DFT results

At the PBEsol level, orthorhombic Ta₃Rh (Cmcm) shows a N(E) within ~0.2 eV of EF of 0.798 states/eV per atom, a Voigt–Reuss–Hill shear modulus of 85.02 GPa, a Hill-averaged Young's modulus of 227.3 GPa, a polycrystalline Poisson's ratio ν (Hill average) of 0.337, a polycrystalline P-wave velocity of 4.606 km s⁻¹ and a shear sound speed (polycrystalline) of 2.285 km s⁻¹. At the r2SCAN level, cubic CoCuAl₄O₈ (F-43m) shows an E_form of -2.6 eV per atom. At the PET-OMat-S (machine-learned potential) level, tetragonal RhNi₅Cu₄ (P4/mmm) shows an elastic tensor component C44 of 116.3 GPa, a polycrystalline Poisson's ratio ν (Hill average) of 0.319, a polycrystalline P-wave velocity of 5.485 km s⁻¹, a shear sound speed (polycrystalline) of 2.829 km s⁻¹ and a ΘD (elastic) of 417.7 K. At the PBEsol level, orthorhombic FeNiSe₂ (Pnnm) shows a crystallographic density Dx of 7.695 g/cc, a mean NN distance of 2.427 Å, a lattice parameter along the a axis of 5.240 Å, a lattice constant b of 6.391 Å, a unit-cell edge length c of 3.511 Å and a ⟨d⟩ from the Fe site to its 8 NNs of 2.506 Å. According to HSE06, rhombohedral KYIn₂Cl₆ (R3) has a calculated lowest direct bandgap of 4.800 eV. At the MACE-MPA-0 (machine-learned potential) level, Cu2ZnPbTe4 (Aem2) shows a B0 of 35 GPa. At the PBEsol level, orthorhombic In₅Sb₃S₃ (Pmm2) shows a volume of 33 Å³/atom. According to PBEsol, rock-salt InAs (Fm-3m) has a polycrystalline Poisson's ratio ν (Hill average) of 0.324, a polycrystalline P-wave velocity of 4.003 km s⁻¹, a shear sound speed (polycrystalline) of 2.045 km s⁻¹ and a ΘD (elastic) of 241.6 K. Measurements on InAs (F-43m) find a Poisson's ratio of 0.3, a longitudinal speed of sound of 4.28 km/s and a transverse speed of sound of 2.35 km/s. Measurements on InAs (zinc blende, F-43m) find a Debye temperature of 247 K.